Simulation summary

Q: What does LAK on r2SCAN geometries give for an O atom (neighbours In at 2.05 Å (which has 4 O), In at 2.10 Å (5 O), In at 2.14 Å (3 O); 2.82 Å from the defect) at an O vacancy holding one H (charge 0; as H on metal; the missing O was bonded to 2 In and 1 Ga; nearest metals Ga at 1.8 Å, In at 2.3 Å, Zn at 2.9 Å, In at 3.0 Å and Ga at 3.1 Å) in amorphous InGaZnO4 of low density (4.75 g/cm³) (remark: a learned potential made the glass; this form is never the stable one in HSE06)?
A: The s-channel spin population in the atom's projector augmented-wave sphere is 0.012 electrons and the spin-up minus spin-down p occupancy of the atom's PAW sphere is 0.073 electrons.